Computed values

At the transition-state theory on HSE06-D3(BJ)//r2SCAN+rVV10 level, the reaction O-H* + Hf(OtBu)4 → O-Hf(OtBu)3* + tBuOH (Hf(OtBu)4 = tetrakis(tert-butoxo)hafnium) at a full inhibitor layer of acetic acid (bound by AcOH + OH* → C2H3O2* + H2O; 6.7 per nm²), less one molecule per cell, on non-crystalline HfO2 with 6.7 surface OH groups per square nanometer (1.19 nm² slab cell, gas phase at 10 Pa) (remark: not checked against measurements; a higher saddle may lie on the way; a surface atom is drawn up, over an unknown barrier; an unconfirmed saddle; crowded by its periodic images; one patch of a glass that a learned potential made; with estimated vibrations) shows a log10 of the net rate per site in s⁻¹, ignoring competing reactions (150 °C) of -10.1, a log10 of the net rate per site in s⁻¹, ignoring competing reactions (250 °C) of -9.2 and a log10 of the net rate per site in s⁻¹, ignoring competing reactions (350 °C) of -8.6.

At the HISS + transition-state theory with a kT/h prefactor level, a-HfO2/a-InGaZnO4 interface with a nearby oxygen vacancy (6.7 Å into the amorphous InGaZnO4 from interface 2, total charge +2, reaction: H in the O vacancy + H on a nearby anion → the vacancy + H2) (remark: one path at one site in one model; the reactants have a lower arrangement; not checked against measurements) shows a log10 of the zero-point-corrected forward rate per second (at 125 °C) of -2.4 and a log10 of the zero-point-corrected forward rate per second (at 400 °C) of 4.1.

According to transition-state theory on ωB97M-V//r2SCAN+rVV10, the reaction N-H* + HfCp(NMe2)3 → N-Hf(C5H5)(NMe2)2* + HNMe2 (HfCp(NMe2)3 = (cyclopentadienyl)tris(dimethylamido)hafnium) at a full inhibitor layer of benzotriazole (bound by benzotriazole + NH2* → C6H4N3* + NH3; 3.4 per nm²) on amorphous Si3N4 with 4.3 NH2 and 4.3 NH per nm² (1.16 nm² cell, gas at 10 Pa) (remark: not checked against measurements; from a constrained structure, not a true saddle; its edge-sharing tetrahedra may be unusually reactive; one patch of a glass that a learned potential made; the slab has a lower form; with estimated vibrations) has a log10 of the rate constant of the reaction from the adsorbed state in s⁻¹ (250 °C) of -39.3.

According to r²SCAN, a Ga atom (neighbours O at 1.82, 1.85 and 1.87 Å; H at 1.60 Å; nearest metal Zn at 2.88 Å; 1.6 Å from the defect) at an O vacancy holding two H (charge +2; as one H on metal and a hydroxyl; the missing O was bonded to 1 In and 2 Ga; nearest metals Ga at 1.7 Å, In at 2.2 Å, Ga at 2.5 Å, Zn at 3.0 Å and Ga at 3.5 Å) in low-density a-InGaZnO4 model with ρ = 5.53 g·cm⁻³ (remark: not checked against measurements; a learned potential made the glass; without the cell's charged background, about 0.2 eV higher per unit of positive charge; with the core hole its sign may differ) has an initial-state Ga 1s binding-energy shift (relative to its element's mean in the defect-free film) of 0.26 eV and an initial-state Ga 1s binding-energy shift (relative to the same atom without the defect) of 0.40 eV.

At the r²SCAN level, an In atom (neighbours O at 2.08, 2.11, 2.21, 2.23 and 2.43 Å; H at 1.87 Å; nearest metal In at 3.11 Å; 1.87 Å from the defect) at interstitial H (charge -1; as H on metal; nearest metals In at 1.9 Å, In at 2.2 Å, In at 2.6 Å, In at 3.2 Å and In at 3.3 Å) in a-InGaZnO (In:Ga:Zn = 10:1:1) (remark: not checked against measurements; a learned potential made the glass; usually not the lowest form at this charge; without the cell's charged background, about 0.2 eV higher per unit of positive charge; with the core hole its sign may differ) shows an initial-state In 1s binding-energy shift (relative to its element's mean in the defect-free film) of -0.04 eV and an initial-state In 1s binding-energy shift (relative to the same atom without the defect) of 0.15 eV.

According to r²SCAN, the (3 1 0) APB (R = 1/2[1 -1 1]) in CsCl-type IrAl (remark: not checked against measurements) has an antiphase boundary energy of 2.119 J/m².

According to PBE0-D3(BJ)/SMD//B3LYP-D4, the aqueous Si(GeH3)(OH)2-GeH3 + NH2O⁻ reaction (Si–Ge cleavage, SiGe cluster model) (3 additional explicit water molecules, 1 M etchant, associative mechanism) (remark: this method missed its lab check; ωB97M-V's barriers for Ge and SiGe are far above those from measured etch rates) has a Gibbs energy barrier at 25 °C (largest rise from the reactants or any minimum reached first) of 44.7 kJ/mol and a log10 of the Eyring rate per bond in s⁻¹ (25 °C, 1 mol/L of etchant) of 5.0.

At the rev-vdW-DF2//r2SCAN+rVV10 level, the reaction BuSH → C4H9S* + H* (by C-H scission; BuSH = butanethiol) on bare Pt(111) (1.07 nm² cell) (remark: not checked against measurements; its electronic state is in doubt) shows a reaction energy (from the separated reactants to the adsorbed products, with the surface annealed) of -1.61 eV.

At the PBEsol ΔSCF on r2SCAN+rVV10 geometries level, an N atom (in C2H6N; bonded to 2 C, and to 2 Ga of the surface) of the adsorbed product of the step Hf(NMe2)4 → Hf(NMe2)3* + NMe2* on bare GaN(10-10) (coverage 1.01 per nm²) (remark: its lab check passed, but had no case like this; the product may have lower forms) shows a core-level N 1s binding energy (from the vacuum level of the adsorbate-free surface, calibrated to one measured line) of 403.53 eV and a core-level N 1s binding-energy shift (relative to the substrate's own line) of 1.45 eV.

At the r²SCAN level, the (100) face of Au (gold) in #225 (outermost Au atom of a relaxed 1×1 slab, thickness 16.5 Å, interlayer spacing 2.06 Å at the cleavage plane) shows an outward displacement from the bulk site of -0.04 Å, a lateral displacement from the bulk site of 0.00 Å, a Bader charge of -0.04 e and a shortest Au-Au distance of 2.894 Å.

At the RPBE on r2SCAN+rVV10 geometries level, isolated Cu atom on free-standing monolayer 1H-MoS2 stretched biaxially by 6%, with two closest-spaced S vacancies on opposite faces (remark: the same calculation in r2SCAN+rVV10 missed its lab check) shows a binding energy (at its deepest site, against the free atom, positive if bound) of 2.67 eV, an energy relative to the free atom (at the transition state for passing through) of -2.25 eV, an energy relative to an adatom on the pristine sheet (at its deepest site) of -1.30 eV and an energy relative to an adatom on the pristine sheet (at the transition state for passing through) of -0.89 eV.

According to LAK on r2SCAN geometries, an In atom (neighbours O at 2.05, 2.07, 2.21 and 2.46 Å; nearest metal Ga at 3.00 Å; 3.46 Å from the defect) with the most spin in its sphere at an O vacancy holding one H (charge 0; as H on metal; the missing O was bonded to 1 In and 2 Ga; nearest metals Ga at 1.9 Å, Ga at 1.9 Å, Zn at 3.0 Å, Ga at 3.1 Å and Ga at 3.2 Å) in amorphous In-Ga-Zn oxide (In:Ga:Zn = 1:2:1) (remark: a learned potential made the glass; this form is never the stable one in HSE06) has a net s spin on the atom (in its PAW sphere) of 0.175 electrons, a net p spin on the atom (in its PAW sphere) of 0.091 electrons and a net d spin on the atom (in its PAW sphere) of -0.005 electrons.

At the r2SCAN-D4/SMD//B3LYP-D4 level, the aqueous reaction H2O2 + Ti(OH)3(NHTi(OH)3) → Ti(OH)3(OOH) + Ti(OH)3(NH2) (undissociated molecules at 1 mol/L in pure water, no explicit solvent) (remark: checked against only a few measurements) shows a Gibbs energy of reaction at 25 °C of -86.7 kJ/mol.

At the r2SCAN-D4/SMD//B3LYP-D4 level, the aqueous oxidation of the Ge-Si bond of Ge(SiH3)(OH)2-SiH3 (a cluster model of SiGe) by peracetic acid with HF (3 further explicit waters, etchant at 1 mol/L, its parts already together, multistep oxidation) (remark: this method missed its lab check; ωB97M-V's barriers for Ge and SiGe are far above those from measured etch rates) shows a Gibbs energy barrier at 25 °C (largest rise from the reactants or any minimum reached first) of 73.9 kJ/mol and a log10 of the Eyring rate per bond in s⁻¹ (25 °C, 1 mol/L of preassociated etchant) of -0.2.

According to r2SCAN+rVV10, HCOOH on a distorted clean cubic TaN(100) surface (adsorbed as the whole molecule, 0.65 per square nanometre) (remark: this method missed its lab check; the thin slab distorts; the surface is metastable, as it has a lower form; at best metastable, as a reacted form is lower in r2SCAN+rVV10) has an adsorption energy (negative if bound) of -1.87 eV.

At the r²SCAN level, GaAs (gallium arsenide) in #216 (stretched equally in all directions within (100), thickness unconstrained) shows a strain normal to the plane (at 12% biaxial strain) of -11.4 %, a strain normal to the plane (at 14% biaxial strain) of -13.7 %, a strain normal to the plane (at 16% biaxial strain) of -16.3 %, a strain normal to the plane (at 18% biaxial strain) of -19.3 %, a strain normal to the plane (at 20% biaxial strain) of -22.8 % and a strain normal to the plane (at 21.1% biaxial strain) of -25.0 %.

According to rev-vdW-DF2, WF6 on unpassivated, bare W(110) (adsorbed as the whole molecule, 0.88 per square nanometre) (remark: the same calculation in r2SCAN+rVV10 missed its lab check; at best metastable, as a reacted form is lower in r2SCAN+rVV10) has an adsorption energy (negative if bound) of -1.69 eV.

According to r²SCAN, Ir (iridium) in #225 (compression ∥ [111], all other σij = 0) (remark: past the first instability in r2SCAN) has a distance between the Ir-Ir neighbours that the load stretches most (at 10% compressive strain) of 2.807 Å, a distance between the Ir-Ir neighbours that the load stretches most (at 12% compressive strain) of 2.840 Å, a distance between the Ir-Ir neighbours that the load stretches most (at 14% compressive strain) of 2.886 Å, a distance between the Ir-Ir neighbours that the load stretches most (at 14.5% compressive strain) of 2.900 Å, a distance between the Ir-Ir neighbours that the load stretches most (at 16% compressive strain) of 2.944 Å and a distance between the Ir-Ir neighbours that the load stretches most (at 18% compressive strain) of 3.101 Å.

At the ωB97M-V//ωB97X-D3(BJ) level, the gas-phase Br-loss channel [SnOBr2]⁺ → [SnOBr]⁺ (isomerized) + Br (remark: not checked against measurements) shows a dissociation energy at 0 K of 0.99 eV.

At the GGA-PBEsol level, a single W adatom on Ru(0001) with Si in a quarter of its top layer (remark: the added element's arrangement is assumed) shows a distance to the nearest Ru atom (at its lowest site) of 2.32 Å, a height above the clean surface's outermost atom (at its lowest site) of 1.71 Å, a Bader charge (at its lowest site) of 0.47 e and a magnitude of its Hirshfeld spin moment (at its lowest site) of 0.00 μB.

At the BEEF-vdW on rev-vdW-DF2 geometries level, an ordered monolayer of the thiol C11H24OS (R-SH → RS* + ½ H2, R = 11-hydroxyundecyl) on bare Cu(111) (3.64 molecules per nm², 1 per cell) (remark: not checked against measurements; without the metal adatoms that real thiolates bind) shows a reaction energy per molecule (from the uncoated surface and the gas, negative if favourable) of -1.38 eV.

At the CCSD(T)//ωB97X-D3(BJ) level, gaseous BH2(OSiMe3) (name: (trimethylsiloxy)borane) (remark: not checked against measurements) shows a vertical ionization energy of 10.54 eV and an adiabatic ionization energy of 9.64 eV.

According to PBEsol + Landauer transport, O at the asymmetric 33.6° grain boundary (-2 -13 5)/(-3 -3 2) (Σ33) in bcc Mo (minimum-energy arrangement found, solute density 2.86 atoms nm⁻²) (remark: the same calculation in r2SCAN missed its lab check on pure metals' clean boundaries) has a specific resistance added to the clean boundary's of 0.124 fΩ m², a specific resistance of 0.937 fΩ m², a mean electron reflection probability (incident from the (-2 -13 5) grain) of 54.4 %, a mean electron reflection probability (incident from the (-3 -3 2) grain) of 53.6 % and a Landauer conductance per area of 0.5768 ×10¹⁵ S/m².

According to RPBE on r2SCAN+rVV10 geometries, Pd/1T-HfS2 monolayer with one upper-face S monovacancy (one Pd atom, no substrate) (remark: the same calculation in r2SCAN+rVV10 missed its lab check) has a binding energy (at its deepest site, against the free atom, positive if bound) of 3.90 eV, an energy relative to the free atom (at the transition state for passing through) of -1.22 eV, an energy relative to an adatom on the pristine sheet (at its deepest site) of -1.39 eV and an energy relative to an adatom on the pristine sheet (at the transition state for passing through) of 1.28 eV.